Calculated properties

r2SCAN run on amorphous oxide with a metal composition of In:Ga:Zn = 1:4:1, Ga atom (bonded to 5 O at 1.82 to 2.14 Å), defect-free, quenched sample 5 (remark: such values missed their lab check; a learned potential made the glass) finished: quadrupole coupling C_Q of ⁷¹Ga = -13.7 MHz, field-gradient asymmetry η = 0.86
PBEsol run on adsorbate-free Ir(111), band of the Ir-H stretch of IrH bonded to 9 Ir and Si (one mode per cell) at the reacting site before the step SiH2Cl* → SiH2* + Cl* (earlier: SiH2Cl2 dissociates at its bond to Cl), 1.0 nm² cell (remark: one H had left the Si atom beforehand, which the equation doesn't show) finished: mean length of the stretching bonds = 1.610 Å
r2SCAN run on Y/Mo-codoped HfO2 in the antipolar Pbca phase, 12.5 cation% Y and 6.25 cation% Mo, stress-free, one quasi-random Hf26Y4Mo2O64 cell (remark: not checked against measurements) finished: energy relative to the polar Pca21 phase = -2.1 meV per formula unit
r2SCAN run on rhombohedral LAO, substitutional Co impurity at the Al site (Co_{Al}), net spin 2 μB at charge 0 and 3 μB at charge -1, in a metastable form at charge 0 (remark: a lower electronic state was found; such values missed their lab check) finished: emission width at 0 K (electron capture at charge 0) = 0.59 eV, emission width at 0 K (hole capture at charge -1) = 0.55 eV
r2SCAN+rVV10 run on CF2 on NH2/H-terminated AlN(10-10), one NH2 per top Al and one H per top N, coverage 1.08 per nm², reacted: CHF2 (with H from the surface, on N) (remark: not checked against measurements; other products may be lower) finished: reactive adsorption energy from the gas (negative if exothermic) = -3.10 eV
DD-r2SCAN run on baddeleyite-type hafnia, Nb–Si defect pair (Nb_{Hf}–Si_{Hf}), net spin 1 μB at charge 0 and 2 μB at charge -1, in a metastable form at charge 0 (remark: such values missed their lab check) finished: relaxation energy (charge 0, from the geometry of charge -1) = 0.94 eV, Huang Rhys factor (charge 0, from the geometry of charge -1) = 16, effective phonon energy (charge 0, along the 0/-1 configuration coordinate) = 51 meV, relaxation energy (charge -1, from the geometry of charge 0) = 0.93 eV, Huang Rhys factor (charge -1, from the geometry of charge 0) = 17, effective phonon energy (charge -1, along the 0/-1 configuration coordinate) = 49 meV
r2SCAN run on Pt (Fm-3m), As on Pt's site at the top of the slip by 1/6[11-2] on (111) finished: Bader charge of As (on the site nearest the fault plane) = 0.51 e, distance from As to its nearest atom (on the site nearest the fault plane) = 2.574 Å, Bader charge of As (far from the fault) = 0.51 e, distance from As to its nearest atom (far from the fault) = 2.647 Å, relaxation volume (far from the fault) = 1.1 Å³
r2SCAN run on gallium zinc oxide (amorphous, 5 Ga per 1 Zn), O atom (bonded to 3 Ga; 3.44 Å from the defect) at an O vacancy (charge 0; the missing O was bonded to 3 Ga; nearest metals Ga at 1.4 Å, Ga at 1.6 Å, Ga at 2.6 Å, Ga at 3.3 Å and Ga at 3.3 Å) (remark: such values missed their lab check; a learned potential made the glass; includes a lasting rearrangement of the glass) finished: quadrupole coupling C_Q of ¹⁷O = 4.19 MHz, field-gradient asymmetry η = 0.10
r2SCAN on HSE06 geometries run on 4H-silicon carbide (P63mc, No. 186), substitutional B impurity at the C site next to a substitutional vanadium impurity at the Si site, 4H polytype, charge -1, spin 1/2, on the quasi-cubic site of C and the quasi-cubic site of Si, about Cs symmetry, nucleus: V with 3 C at 1.97 to 1.98 Å and 1 B at 2.00 Å, part of the defect and with the most spin (remark: not checked against measurements; a mean over unlike nuclei or directions; sensitive to the k-mesh) finished: quadrupole coupling eQVzz/h of ⁵¹V = -6.12 MHz
PBEsol ΔSCF on r2SCAN+rVV10 geometries run on bare, unpassivated amorphous InGaZnO4, C atom (bonded to O and Co; C-O 1.14 Å, C-Co 1.76 Å; one of 5 alike) of intact adsorbed dicobalt hexacarbonyl tert-butylacetylene, coverage 0.86 per nm² (remark: not checked against measurements; one small patch, and a learned potential made the glass; less sure, as electrons probably drifted into a level that the hole pulls down) finished: core-level C 1s binding-energy shift (relative to C bonded to O and Co in gaseous CCTBA, a mean over 6 such atoms) = -0.08 eV
PBE0-D3(BJ)//ωB97X-D3(BJ) run on gas-phase CH4 activation by CoH(PF3)3 through oxidative addition to yield CoH2(CH3)(PF3)3 (remark: the same calculation in ωB97M-V missed its lab check on activation energies) finished: activation enthalpy at 298 K (from separated reactants, singlet path) = 35.5 kJ/mol
DD-PBE0 run on interstitial H in amorphous In-W oxide (In:W = 5:1) (remark: a learned potential made the glass; not checked against measurements) finished: standard deviation over sites of the energy as a hydroxyl beside two trapped electrons less that as a hydride (charge -1) = 0.45 eV
r2SCAN on r2SCAN+rVV10 geometries run on β-Si3N4(0001) with 6.0 NH2 and 6.0 NH per nm², N atom (in a molecule with no bond to the surface; bonded to 2 C and Ta; N-C 1.45 to 1.46 Å, N-Ta 1.98 Å) of intact adsorbed Ta(NMe2)5, coverage 0.67 per nm² finished: Bader charge of N (ground state) = -1.28 e, Bader charge of N (with the core hole, counting its charge) = -1.19 e, adsorbate's gain of Bader electrons with the core hole (which overstates the charge transfer) = 0.06
PBEsol on HSE06 geometries run on monoclinic zirconium dioxide (P21/c, No. 14), substitutional Ir impurity at the Zr site (Ir_{Zr}), charge 0, spin 1/2, about C1 symmetry, nucleus: Ir with 6 O at 1.94 to 2.12 Å, part of the defect and with the most spin (remark: transition-metal guests' couplings missed their lab check; the orbital term is left out, and may be large; the isotropic part lacks core polarization) finished: axial ¹⁹³Ir hyperfine coupling b (A∥ = a + 2b) = -21.0 MHz
r2SCAN run on amorphous oxide with a metal composition of In:Ga:Zn = 2:3:1, O atom (bonded to 1 Ga and 2 Zn at 1.78 to 1.95 Å), defect-free, quenched sample 4 (remark: such values missed their lab check; a learned potential made the glass) finished: quadrupole coupling C_Q of ¹⁷O = 5.29 MHz, field-gradient asymmetry η = 0.70
r2SCAN run on VAl3 (I4/mmm), cleavage on the (110) plane, D022 structure, cut between atomic planes 1.32 Å apart, with Al outermost on one side and V and Al on the other (remark: r2SCAN probably overstates the clean faces' magnetism) finished: traction (at a rigid opening of 0.15 Å) = 16.0 GPa, traction (at a rigid opening of 0.3 Å) = 25.3 GPa, traction (at a rigid opening of 0.45 Å) = 30.0 GPa, traction (at a rigid opening of 0.6 Å) = 28.0 GPa, traction (at a rigid opening of 0.8 Å) = 24.9 GPa, traction (at a rigid opening of 1.05 Å) = 20.8 GPa